First-principles data

Q: What does r²SCAN give for a (110) slab of iron diboride (FeB2) (space group Pnma) (treated as non-magnetic)?
A: The surface energy σ is 2.97 J/m2.

Task: estimate the Boltzmann equation in r2SCAN, with Ca's mass set to 137.3 result for PbSb2O6-type calcium metaantimonate (space group P-31m) (temperature: 300, mass of: Ca, mass: 137.3).
Answer: orientation-averaged phonon thermal conductivity at room temperature from the Boltzmann transport equation using r²SCAN and a modified mass for one element 10.40 W m-1 K-1, r2SCAN Boltzmann-transport lattice thermal conductivity κl along the best-conducting direction at room temperature after mass substitution on one element 12.62 W m-1 K-1, lowest directional κL at room temperature (r2SCAN, phonon BTE, mass of one element altered) 5.97 W m-1 K-1, κL,max/κL,min at room temperature (r²SCAN, BTE, mass of one element modified) 2.11, r2SCAN BTE isotope-pure κph at room temperature, averaged over directions, with one element assigned a different mass 10.63 W m-1 K-1 and r²SCAN BTE mode-averaged phonon linewidth normalized by frequency at room temperature with mass substitution on one element 0.84 %